First-principles data

With r²SCAN, we obtain for oxygen vacancy near the Si4O5N2/Si(001) interface (0.8 Å into the amorphous Si4O5N2 from interface 1, total charge 0, reaction: among the atoms of Si-Si + HF, a step that breaks F-H and forms Si-F and Si-H) (remark: one path at one site in one model; a more direct path may be much lower; an end point may not be fully relaxed; may include a change elsewhere in the stack; more than one step, with one saddle converged; not checked against measurements) an apparent reaction barrier measured from the isolated neutral site and gaseous HF of 0.41 eV.